At the r²SCAN level, an O atom (bonded to 2 In and 1 Ga; 2.94 Å from the defect) at an O vacancy holding one H (charge -1; as H on metal; the missing O was bonded to 1 In and 2 Ga; nearest metals Ga at 1.7 Å, In at 1.8 Å, Ga at 2.1 Å, Ga at 3.0 Å and Ga at 3.5 Å) in amorphous indium gallium zinc oxide with an atomic ratio of In:Ga:Zn = 2:3:1 (remark: not checked against measurements; a learned potential made the glass; the structure isn't a minimum in HSE06; metals trap two of the electrons, and in HSE06 such forms are almost never as stable as charge +1; includes a lasting rearrangement of the glass; without the cell's charged background, about 0.2 eV higher per unit of positive charge; with the core hole its sign may differ) shows an initial-state O 1s core-level shift (CLS) from the mean O binding energy in the defect-free film of -0.34 eV and a change in the atom's initial-state O 1s binding energy on introducing the defect of 0.03 eV.

According to r²SCAN, an O atom (bonded to 3 In; 2.45 Å from the defect) at interstitial H (charge -1; as a hydroxyl; nearest metals In at 2.6 Å, In at 2.7 Å, In at 3.2 Å, In at 3.2 Å and In at 3.4 Å) in amorphous In-Zn mixed oxide with a molar In-to-Zn ratio of 1:1 (remark: not checked against measurements; a learned potential made the glass; it may ionize in a larger cell; metals trap two of the electrons, and in HSE06 such forms are almost never as stable as charge +1; without the cell's charged background, about 0.2 eV higher per unit of positive charge; with the core hole its sign may differ) has an initial-state O 1s core-level shift (CLS) from the mean O binding energy in the defect-free film of -0.59 eV and a change in the atom's initial-state O 1s binding energy on introducing the defect of -0.79 eV.

According to r²SCAN, an O atom (bonded to 2 Ga and 2 Zn; 3.94 Å from the defect) at interstitial H (charge +1; as a hydroxyl; nearest metals Ga at 2.3 Å, Zn at 2.4 Å, Ga at 2.4 Å, Ga at 2.6 Å and Zn at 2.7 Å) in amorphous Ga-Zn oxide (Ga:Zn = 1:2) (remark: not checked against measurements; a learned potential made the glass; without the cell's charged background, about 0.2 eV higher per unit of positive charge; with the core hole its sign may differ) has an initial-state O 1s core-level shift (CLS) from the mean O binding energy in the defect-free film of -0.26 eV and a change in the atom's initial-state O 1s binding energy on introducing the defect of 0.01 eV.

At the r²SCAN level, an O atom (neighbours Ga at 1.84 Å (which has 5 O), Ga at 1.96 Å (5 O), Ga at 1.98 Å (5 O), Ga at 2.21 Å (5 O)) in amorphous In-Ga mixed oxide with a molar In-to-Ga ratio of 1:5 (no defects, quench #8) (remark: not checked against measurements; a learned potential made the glass) shows an initial-state O 1s core-level shift (CLS) from the mean O binding energy in the defect-free film of -0.04 eV.

At the r²SCAN level, an O atom (bonded to 1 In and 2 Ga; 2.43 Å from the defect) at an O vacancy (charge +2; the missing O was bonded to 3 Ga; nearest metals Ga at 1.6 Å, Ga at 2.3 Å, Ga at 3.0 Å, Ga at 3.2 Å and Ga at 3.3 Å) in amorphous indium gallium zinc oxide with an atomic ratio of In:Ga:Zn = 1:4:1 (remark: not checked against measurements; a learned potential made the glass; includes a lasting rearrangement of the glass; without the cell's charged background, about 0.2 eV higher per unit of positive charge; with the core hole its sign may differ) shows an initial-state O 1s core-level shift (CLS) from the mean O binding energy in the defect-free film of 0.17 eV and a change in the atom's initial-state O 1s binding energy on introducing the defect of 0.04 eV.

At the r²SCAN level, an O atom (bonded to 1 In, 1 Ga and 2 Zn; 3.72 Å from the defect) at interstitial H (charge +1; as a hydroxyl; nearest metals Zn at 2.4 Å, In at 2.5 Å, Zn at 2.5 Å, In at 2.6 Å and Zn at 2.7 Å) in amorphous indium gallium zinc oxide with an atomic ratio of In:Ga:Zn = 1:1:4 (remark: not checked against measurements; a learned potential made the glass; includes a lasting rearrangement of the glass; without the cell's charged background, about 0.2 eV higher per unit of positive charge; with the core hole its sign may differ) shows an initial-state O 1s core-level shift (CLS) from the mean O binding energy in the defect-free film of 0.60 eV and a change in the atom's initial-state O 1s binding energy on introducing the defect of 0.17 eV.

At the r²SCAN level, an O atom (bonded to 1 In and 2 Ga; 2.67 Å from the defect) at two interstitial H from a split H2 (charge 0; as one H on metal and a hydroxyl; the metals nearest to either H are In at 1.7 Å, Ga at 2.5 Å, In at 2.7 Å, In at 2.8 Å and In at 3.0 Å) in amorphous In-Ga oxide (In:Ga = 2:1) (remark: not checked against measurements; a learned potential made the glass; with the core hole its sign may differ) shows an initial-state O 1s core-level shift (CLS) from the mean O binding energy in the defect-free film of -0.15 eV and a change in the atom's initial-state O 1s binding energy on introducing the defect of 0.20 eV.

According to r²SCAN, an O atom (bonded to 2 In and 2 Zn; 2.79 Å from the defect) at interstitial H (charge -1; as a hydroxyl; nearest metals Zn at 2.4 Å, In at 2.6 Å, In at 2.7 Å, Zn at 2.8 Å and In at 2.9 Å) in amorphous In-Zn oxide (In:Zn = 2:1) (remark: not checked against measurements; a learned potential made the glass; it may ionize in a larger cell; metals trap two of the electrons, and in HSE06 such forms are almost never as stable as charge +1; includes a lasting rearrangement of the glass; without the cell's charged background, about 0.2 eV higher per unit of positive charge; with the core hole its sign may differ) has an initial-state O 1s core-level shift (CLS) from the mean O binding energy in the defect-free film of 0.34 eV and a change in the atom's initial-state O 1s binding energy on introducing the defect of 0.23 eV.

At the r²SCAN level, an O atom (bonded to 4 Zn; 2.86 Å from the defect) at interstitial H (charge +1; as a hydroxyl; nearest metals Zn at 2.5 Å, Zn at 2.5 Å, Ga at 2.7 Å, Zn at 2.9 Å and Zn at 3.3 Å) in amorphous Ga-Zn oxide (Ga:Zn = 1:5) (remark: not checked against measurements; a learned potential made the glass; without the cell's charged background, about 0.2 eV higher per unit of positive charge; with the core hole its sign may differ) shows an initial-state O 1s core-level shift (CLS) from the mean O binding energy in the defect-free film of 0.03 eV and a change in the atom's initial-state O 1s binding energy on introducing the defect of 0.09 eV.

At the r²SCAN level, an O atom (of a hydroxyl; neighbours Ga at 1.87 Å (which has 4 O), Ga at 1.98 Å (5 O); H at 0.983 Å; 0.98 Å from the defect) at interstitial H (charge +1; as a hydroxyl; nearest metals Ga at 2.4 Å, Ga at 2.5 Å, Ga at 2.8 Å, Ga at 3.0 Å and Ga at 3.1 Å) in amorphous Ga2O3 (remark: not checked against measurements; a learned potential made the glass; includes a lasting rearrangement of the glass; without the cell's charged background, about 0.2 eV higher per unit of positive charge; with the core hole its sign may differ) shows an initial-state O 1s core-level shift (CLS) from the mean O binding energy in the defect-free film of 0.55 eV and a change in the atom's initial-state O 1s binding energy on introducing the defect of 0.10 eV.

According to r²SCAN, an O atom (bonded to 4 Zn; 3.78 Å from the defect) at an O vacancy with one H 4.1 Å away (charge -1; as H on metal; the missing O was bonded to 1 In and 3 Zn; the metals nearest to the vacant site are In at 1.4 Å, Zn at 1.8 Å, Zn at 2.1 Å, Zn at 2.7 Å and Zn at 3.3 Å) in amorphous In-Zn mixed oxide with a molar In-to-Zn ratio of 1:3 (remark: not checked against measurements; a learned potential made the glass; it may ionize in a larger cell; metals trap two of the electrons, and in HSE06 such forms are almost never as stable as charge +1; without the cell's charged background, about 0.2 eV higher per unit of positive charge; with the core hole its sign may differ) has an initial-state O 1s core-level shift (CLS) from the mean O binding energy in the defect-free film of -0.45 eV and a change in the atom's initial-state O 1s binding energy on introducing the defect of -0.28 eV.

According to r²SCAN, an O atom (bonded to 2 Ga and 1 Zn; 3.69 Å from the defect) at an O vacancy (charge +2; the missing O was bonded to 2 Ga and 1 Zn; nearest metals Ga at 2.0 Å, Ga at 2.1 Å, Zn at 2.5 Å, Ga at 3.3 Å and Ga at 3.4 Å) in amorphous Ga-Zn mixed oxide with a molar Ga-to-Zn ratio of 1:1 (remark: not checked against measurements; a learned potential made the glass; without the cell's charged background, about 0.2 eV higher per unit of positive charge; with the core hole its sign may differ) has an initial-state O 1s core-level shift (CLS) from the mean O binding energy in the defect-free film of 0.17 eV and a change in the atom's initial-state O 1s binding energy on introducing the defect of 0.13 eV.

At the r²SCAN level, an O atom (neighbours Ga at 2.09 Å (which has 5 O), In at 2.18 Å (5 O), In at 2.18 Å (6 O), Zn at 2.29 Å (4 O), In at 2.29 Å (6 O)) in amorphous indium gallium zinc oxide with an atomic ratio of In:Ga:Zn = 3:1:1 (no defects, quench #7) (remark: not checked against measurements; a learned potential made the glass) shows an initial-state O 1s core-level shift (CLS) from the mean O binding energy in the defect-free film of 0.09 eV.

At the r²SCAN level, an O atom (bonded to 1 In and 2 Ga; 3.29 Å from the defect) at interstitial H (charge -1; as H on metal; nearest metals In at 1.8 Å, Ga at 2.9 Å, Ga at 3.0 Å, Ga at 3.2 Å and Ga at 3.3 Å) in amorphous In-Ga mixed oxide with a molar In-to-Ga ratio of 1:1 (remark: not checked against measurements; a learned potential made the glass; usually not the lowest form at this charge; without the cell's charged background, about 0.2 eV higher per unit of positive charge; with the core hole its sign may differ) shows an initial-state O 1s core-level shift (CLS) from the mean O binding energy in the defect-free film of -0.59 eV and a change in the atom's initial-state O 1s binding energy on introducing the defect of -0.24 eV.

According to r²SCAN, an O atom (bonded to 2 In and 1 Ga; 2.13 Å from the defect) at an O vacancy with two H 3.5 and 4.1 Å away (charge 0; as two H on metals; the missing O was bonded to 1 In and 2 Ga; the metals nearest to the vacant site are Ga at 2.0 Å, In at 2.0 Å, Ga at 2.3 Å, In at 3.0 Å and In at 3.5 Å) in amorphous In-Ga oxide (In:Ga = 1:2) (remark: not checked against measurements; a learned potential made the glass; with the core hole its sign may differ) has an initial-state O 1s core-level shift (CLS) from the mean O binding energy in the defect-free film of -0.14 eV and a change in the atom's initial-state O 1s binding energy on introducing the defect of 0.00 eV.

At the r²SCAN level, an O atom (bonded to 1 In and 3 Zn; 3.52 Å from the defect) at interstitial H (charge -1; as a hydroxyl; nearest metals Zn at 2.5 Å, Zn at 2.5 Å, Zn at 2.5 Å, Zn at 2.6 Å and Zn at 3.1 Å) in amorphous In-Zn oxide (In:Zn = 1:5) (remark: not checked against measurements; a learned potential made the glass; it may ionize in a larger cell; metals trap two of the electrons, and in HSE06 such forms are almost never as stable as charge +1; without the cell's charged background, about 0.2 eV higher per unit of positive charge; with the core hole its sign may differ) shows an initial-state O 1s core-level shift (CLS) from the mean O binding energy in the defect-free film of -0.52 eV and a change in the atom's initial-state O 1s binding energy on introducing the defect of 0.12 eV.

At the r²SCAN level, an O atom (bonded to 1 Ga and 2 Zn; 3.67 Å from the defect) at an O vacancy with one H 2.6 Å away (charge -1; as H on metal; the missing O was bonded to 2 In and 1 Zn; the metals nearest to the vacant site are In at 1.5 Å, In at 1.9 Å, Zn at 3.3 Å, Zn at 3.4 Å and Zn at 3.5 Å) in a-InGaZnO<sub>4</sub> at a low density of 5.53 g/cm³ (remark: not checked against measurements; a learned potential made the glass; the structure isn't a minimum in HSE06; metals trap two of the electrons, and in HSE06 such forms are almost never as stable as charge +1; without the cell's charged background, about 0.2 eV higher per unit of positive charge; with the core hole its sign may differ) shows an initial-state O 1s core-level shift (CLS) from the mean O binding energy in the defect-free film of -0.26 eV and a change in the atom's initial-state O 1s binding energy on introducing the defect of -0.24 eV.

At the r²SCAN level, an O atom (bonded to 4 Zn; to 5 Zn without the defect; 3.06 Å from the defect) at an O vacancy holding one H (charge +1; as H on metal; the missing O was bonded to 1 Ga and 3 Zn; nearest metals Zn at 1.7 Å, Zn at 2.1 Å, Ga at 2.7 Å, Zn at 2.7 Å and Ga at 3.5 Å) in amorphous In-Ga-Zn oxide (In:Ga:Zn = 1:3:6) (remark: not checked against measurements; a learned potential made the glass; without the cell's charged background, about 0.2 eV higher per unit of positive charge; with the core hole its sign may differ) shows an initial-state O 1s core-level shift (CLS) from the mean O binding energy in the defect-free film of -0.49 eV and a change in the atom's initial-state O 1s binding energy on introducing the defect of -0.33 eV.

According to r²SCAN, an O atom (bonded to 3 Ga; 2.82 Å from the defect) at an O vacancy (charge 0; the missing O was bonded to 3 Ga; nearest metals Ga at 1.5 Å, Ga at 1.7 Å, Ga at 2.4 Å, Ga at 3.1 Å and Ga at 3.4 Å) in amorphous Ga-Zn mixed oxide with a molar Ga-to-Zn ratio of 5:1 (remark: not checked against measurements; a learned potential made the glass; with the core hole its sign may differ) has an initial-state O 1s core-level shift (CLS) from the mean O binding energy in the defect-free film of 0.75 eV and a change in the atom's initial-state O 1s binding energy on introducing the defect of 0.24 eV.

According to r²SCAN, an O atom (neighbours Ga at 1.90 Å (which has 4 O), Ga at 1.93 Å (4 O), Ga at 2.21 Å (5 O), In at 2.22 Å (6 O)) in amorphous In-Ga-Zn oxide (In:Ga:Zn = 3:2:1) (defect-free, quenched sample 4) (remark: not checked against measurements; a learned potential made the glass) has an initial-state O 1s core-level shift (CLS) from the mean O binding energy in the defect-free film of 0.58 eV.

At the r²SCAN level, an O atom (bonded to 3 In and 1 Zn; 3.09 Å from the defect) at interstitial H (charge -1; as H on metal; nearest metals Zn at 1.7 Å, Zn at 1.9 Å, In at 2.3 Å, Ga at 2.4 Å and Zn at 3.1 Å) in amorphous indium gallium zinc oxide with an atomic ratio of In:Ga:Zn = 5:1:3 (remark: not checked against measurements; a learned potential made the glass; usually not the lowest form at this charge; without the cell's charged background, about 0.2 eV higher per unit of positive charge; with the core hole its sign may differ) shows an initial-state O 1s core-level shift (CLS) from the mean O binding energy in the defect-free film of -0.24 eV and a change in the atom's initial-state O 1s binding energy on introducing the defect of -0.24 eV.

According to r²SCAN, an O atom (bonded to 4 Zn; 3.81 Å from the defect) at an O vacancy with one H 2.2 Å away (charge -1; as H on metal; the missing O was bonded to 2 Ga and 1 Zn; the metals nearest to the vacant site are Ga at 1.6 Å, Zn at 1.7 Å, Ga at 2.7 Å, Zn at 3.1 Å and Zn at 3.2 Å) in amorphous In-Ga-Zn oxide (In:Ga:Zn = 1:1:2) (remark: not checked against measurements; a learned potential made the glass; metals trap two of the electrons, and in HSE06 such forms are almost never as stable as charge +1; includes a lasting rearrangement of the glass; without the cell's charged background, about 0.2 eV higher per unit of positive charge; with the core hole its sign may differ) has an initial-state O 1s core-level shift (CLS) from the mean O binding energy in the defect-free film of -0.44 eV and a change in the atom's initial-state O 1s binding energy on introducing the defect of -0.16 eV.

At the r²SCAN level, an O atom (bonded to 1 In, 1 Ga and 2 Zn; 3.59 Å from the defect) at interstitial H (charge -1; as a hydroxyl; nearest metals Zn at 2.4 Å, In at 2.7 Å, In at 3.1 Å, Ga at 3.1 Å and Ga at 3.2 Å) in amorphous indium gallium zinc oxide with an atomic ratio of In:Ga:Zn = 4:1:1 (remark: not checked against measurements; a learned potential made the glass; it may ionize in a larger cell; metals trap two of the electrons, and in HSE06 such forms are almost never as stable as charge +1; includes a lasting rearrangement of the glass; without the cell's charged background, about 0.2 eV higher per unit of positive charge; with the core hole its sign may differ) shows an initial-state O 1s core-level shift (CLS) from the mean O binding energy in the defect-free film of 0.46 eV and a change in the atom's initial-state O 1s binding energy on introducing the defect of 0.19 eV.

According to r²SCAN, an O atom (bonded to 3 In and 1 Ga; 2.65 Å from the defect) at interstitial H (charge -1; as H on metal; nearest metals Zn at 1.9 Å, Ga at 2.0 Å, In at 2.1 Å, In at 3.1 Å and In at 3.1 Å) in amorphous indium gallium zinc oxide with an atomic ratio of In:Ga:Zn = 10:1:1 (remark: not checked against measurements; a learned potential made the glass; usually not the lowest form at this charge; without the cell's charged background, about 0.2 eV higher per unit of positive charge; with the core hole its sign may differ) has an initial-state O 1s core-level shift (CLS) from the mean O binding energy in the defect-free film of 0.32 eV and a change in the atom's initial-state O 1s binding energy on introducing the defect of -0.16 eV.